Simulation summary

Formula & Space group & Theory & Formation energy per atom [eV atom⁻¹] \\
\hline
CdZnPbO$_4$ & Pmma, orthorhombic & r²SCAN & -1.27 \\